According to r2SCAN, the (110) surface of MoMn2Ga (space group Fm-3m) (8.2 Å film) (remark: doubtful) has a surface energy γ of 1.70 J m⁻².